First-principles data

Crystal & Space group & Case & Method & Remark & Result \\
\hline
amorphous ZrO2 on amorphous Al2O3 & - & Al atom (bonded to 4 O at 1.78 to 1.92 Å; 2.1 Å from the defect's centre; 0.1 Å into the amorphous Al2O3 from the interface) at an O vacancy (charge +2; 0.6 Å into the amorphous ZrO2 from the interface) in a stack & HSE06 ΔSCF & atoms' shifts narrowly missed their lab check; one small model of the interface; includes a wider rearrangement of the stack; the frozen core made Al's shifts 12% off in test molecules & aluminum 2p binding energy minus its average over the interior of the amorphous Al2O3 lacking the defect 1.41 eV \\
a-Al2O3/SnO(001) heterostructure & - & Al atom (bonded to 4 O at 1.74 to 1.81 Å; 5.7 Å into the amorphous Al2O3 from the interface) in a stack & PBEsol ΔSCF on HSE06+D3(BJ) geometries & atoms' shifts narrowly missed their lab check; one small model of the interface; the frozen core made Al's shifts 12% off in test molecules & Al 2p chemical shift from the average binding energy in the bulk-like region of the amorphous Al2O3 0.00 eV; initial-state Al 2p CLS (vs. a-Al2O3 interior average) -0.04 eV; final-state screening component of the Al 2p XPS shift from the mean line in the bulk-like region of the amorphous Al2O3 0.04 eV \\
α-Al2O3 & R-3c & Pt on Al's site, charge +1, atom: Al with 6 O at 1.82 to 2.06 Å, 2.7 Å from the defect & PBEsol ΔSCF on r²SCAN geometries & such values missed their lab check, which had only other elements & Al 2p core-electron binding energy shift (ΔCEBE) relative to the pristine lattice 0.74 eV \\
Al2O3 on Al0.25Ga0.75N(0001) & - & Al atom (bonded to 4 O at 1.74 to 1.79 Å; 2.2 Å from the defect's centre; 4.8 Å into the amorphous Al2O3 from the interface at the Ga face (0001) of Al0.25Ga0.75N) at an O vacancy (charge +2; 3.9 Å into the amorphous Al2O3 from the interface at the N face (000-1) of Al0.25Ga0.75N) in a stack & HSE06 ΔSCF & atoms' shifts narrowly missed their lab check; one small model of the interface; the glass has partly ordered; includes a wider rearrangement of the stack; atoms move off their sites; the frozen core made Al's shifts 12% off in test molecules; includes this model's interface dipole & ΔBE(Al 2p) vs. the interior average of defect-free Al0.25Ga0.75N 1.76 eV \\
2H-aluminium nitride & - & H–vacancy defect pair (H_{i}–v_{N}), charge -2, atom: Al with 1 H at 1.63 Å and 3 N at 1.97 to 2.02 Å, 1.6 Å from the defect & HSE06 ΔSCF on r²SCAN geometries & such values missed their lab check, which had only other elements & Al 2p core-electron binding energy shift (ΔCEBE) relative to the pristine lattice -1.41 eV \\
Al2O3 on the cation-terminated In0.5Ga0.5As(001) surface & - & Al atom (bonded to 4 O at 1.75 to 1.86 Å; 1.1 Å into the amorphous Al2O3 from the interface) in a stack & HSE06 ΔSCF & atoms' shifts narrowly missed their lab check; one small model of the interface; the alloy is an ordered stand-in; the frozen core made Al's shifts 12% off in test molecules & Al 2p chemical shift from the average binding energy in the bulk-like region of the amorphous Al2O3 -0.09 eV \\
Al2O3 on InGaZnO4 (both amorphous) & - & Al atom (bonded to 3 O at 1.75 to 1.78 Å and 1 N at 1.83 Å; bonded to the added N; 0.5 Å into the amorphous Al2O3 from the interface) at an O vacancy with added N (charge 0; spin moment 1 μB; 0.6 Å into the amorphous InGaZnO4 from the interface) in a stack & HSE06 ΔSCF & atoms' shifts narrowly missed their lab check; one small model of the interface; the mean of any spin-split line; the frozen core made Al's shifts 12% off in test molecules & aluminum 2p binding energy minus its average over the interior of the amorphous Al2O3 lacking the defect -0.37 eV \\
Al2O3 on SiO2 (both amorphous) & - & Al atom (bonded to 4 O at 1.73 to 1.84 Å; 3.1 Å from the defect's centre; 2.9 Å into the amorphous Al2O3 from the interface) at interstitial H (charge -1; 2.2 Å into the amorphous Al2O3 from the interface) in a stack & PBEsol ΔSCF on HSE06 geometries & atoms' shifts narrowly missed their lab check; one small model of the interface; includes a wider rearrangement of the stack; the frozen core made Al's shifts 12% off in test molecules & Al 2p binding energy shift with respect to the same atom without the defect 0.20 eV; initial-state component of the Al 2p CLS vs. the same atom in the defect-free cell 0.24 eV; contribution of final-state screening to the aluminum 2p XPS shift compared with the same atom without the defect -0.04 eV \\